{"formula": "thermal ALD of Mo on Mo(110) from MoF6, then chd", "case": "doses: 10 Pa for 2 s then 100 Pa for 10 s, with 5 s purges, chd: 1,3-cyclohexadiene", "xc": "a mean-field microkinetic model on rev-vdW-DF2 (worse than guessing on published processes)", "remark": "this model missed its lab check; no growth of Mo, with solid MoF3 favoured; that may be false, as this functional puts deposition too far uphill", "net Mo loading per cycle at T = 200 °C [atoms/nm²]": 0.00}